Al₃P₂As (Imm2, orthorhombic) by GGA-PBE -> heat of formation -0.58 eV atom⁻¹
BiSbTe₃ (R3̄m, rhombohedral), free-standing 2D crystal, number of layers: 1 by LDA -> heat of formation -0.09 eV atom⁻¹
Al₂GaBNP₃ (Amm2, orthorhombic) by GGA-PBEsol -> heat of formation -0.47 eV atom⁻¹
NbSe₂ (P6₃/mmc, hexagonal), free-standing 2D crystal, number of layers: 1 by r²SCAN+rVV10 -> heat of formation -0.89 eV atom⁻¹
Ti₃WCu₄ (I4mm, tetragonal) by PET-MAD-S 1.6 (machine-learned potential) -> heat of formation -0.04 eV atom⁻¹
ThHf₃Pd₁₂ (P3̄m1, trigonal) by r²SCAN -> heat of formation -0.88 eV atom⁻¹
BaPbHfZrO₆ (Pmmm, orthorhombic) by r²SCAN+rVV10 (remark: doubtful: it includes the strain energy of another functional's geometry) -> heat of formation -3.28 eV atom⁻¹
SrCaVTaO6 (Pmmm) by GGA-PBEsol (remark: doubtful: it includes the strain energy of another functional's geometry) -> heat of formation -2.92 eV atom⁻¹
ZrTaSnSe₆, free-standing 2D crystal by MACE-MPA-0 (machine-learned potential) -> heat of formation -0.81 eV atom⁻¹
beta-BiI by PBE+D3+SOC (remark: doubtful: it includes the strain energy of another functional's geometry) -> heat of formation -0.62 eV atom⁻¹ [experiment: formation enthalpy -13.33 kcal/mol (298 K)]
Nb₅MoN₆ (P6̄m2, hexagonal) by PET-MAD-S 1.6 (machine-learned potential) -> heat of formation -1.14 eV atom⁻¹
Ge3Sn3N8 (P-6) by MACE-MPA-0 (machine-learned potential) -> heat of formation 0.09 eV atom⁻¹
TiRuV2O6 (R3) by GGA-PBE -> heat of formation -2.08 eV atom⁻¹
Sn₂GeSe₆ (C2/m, monoclinic), free-standing 2D crystal, number of layers: 1 by r²SCAN+D3(BJ) (remark: doubtful: it includes the strain energy of another functional's geometry) -> heat of formation -0.26 eV atom⁻¹
HfZr₂TaO₈ (I4̄2m, tetragonal) by GGA-PBE (remark: doubtful: it includes the strain energy of another functional's geometry) -> heat of formation -3.17 eV atom⁻¹
ordered GeS₀.₂₅Se₀.₇₅ (Pm, monoclinic) by r²SCAN (remark: doubtful: it includes the strain energy of another functional's geometry) -> heat of formation -0.21 eV atom⁻¹